Q: What does MS-B86bl give for Zr₂TiZn (space group P4₂/mmc) (lattice parameters set to Zr₂TiAu values)?
A: The calculated electronic band gap is 0.0 eV.

Task: estimate the LDA result for CdHg₃Se₂STe (space group Cm) (remark: doubtful: it includes the strain energy of another functional's geometry).
Answer: ΔHf -0.3 eV/atom

Q: What does GGA-PBEsol give for ZrPbTeSe₆ (space group Cm)?
A: The V/N is 26 Å³ per atom.

Task: estimate the GGA-PBEsol result for NaLiSrSiO4 (space group I-4) (-3% biaxial strain in the (001) plane, other dimensions held).
Answer: calculated minimum direct band gap 5.376 eV

Q: What does r²SCAN give for CdGeTeO₆ (space group P312)?
A: The ε(0) is 10.

Q: What does HSE give for PtPd₅As (space group P4/mmm) (remark: doubtful: it includes the strain energy of another functional's geometry)?
A: The ΔHf is -0.3 eV/atom.

Q: What does GGA-PBEsol give for Mn₂Pb₃Se₂Te₃ (space group R3m) (remark: not the ground state; without LO-TO splitting)?
A: The highest phonon wavenumber at q = 0 (without LO–TO splitting) is 159 1/cm.

Q: What does HSE give for CuSiO₃ (copper metasilicate) (space group Pmma) (remark: not the ground state)?
A: The magnetization M is 0.2 μ_B/atom.